DFT results

hexagonal NTa in P-62m, hexagonal, vacancy-assisted platinum migration, substitutional on the Ta site, paired with V_Ta
functional: r²SCAN
remark: not checked against measurements; may not be converged with the cell's size
solute–vacancy binding enthalpy at 0 K (positive when the pair is bound): 0.11 eV

4H-CSi in P6_3mc, hexagonal, silicon on the carbon site paired with a vacancy on the carbon sublattice (Si_C–V_C), C(k) and C(k) sites, total magnetization 0 μ_B (q = +2) and 1 μ_B (q = +1)
functional: HSE06 + one-dimensional multiphonon theory
remark: such values missed their lab check badly, and real capture can be far faster
σp (direct multiphonon, 300 K, q = +1): 4e-19 cm²
σp (direct multiphonon, 150 K, q = +1): 3.2e-20 cm²
σp (direct multiphonon, 450 K, q = +1): 1.8e-18 cm²
direct multiphonon rate coefficient for hole capture at T = 300 K into the defect with initial charge q = +1: 3.6e-12 cm³/s
Ea of the hole-capture cross-section σp(T) around 300 K (initial charge state q = +1): 0.10 eV